{"compound": "RuCoNi2Al4", "space_group": "Pmmm", "method": "DFT-r2SCAN", "magnetic moment per atom [μB per atom]": 0.05}